Simulation summary

* LaPdGa in P-62m: DFT (r2SCAN) E_form -0.9 eV atom⁻¹
* double perovskite CdBa2TeO6 (110), 5.9 Å slab: hybrid DFT (HSE06) electron affinity (EA) 4.0 eV
* Al4GaAs3Sb2 (100) in I-4m2, 8.3 Å slab: r2SCAN+D3(BJ)-ATM+SOC (remark: doubtful: it includes the strain energy of another functional's geometry) surface energy 0.8 J/m2
* Ru2LaGe2 (100) in I4/mmm, 8.5 Å slab: DFT (LDA) (remark: doubtful: it includes the strain energy of another functional's geometry) surface energy 2.1 J/m2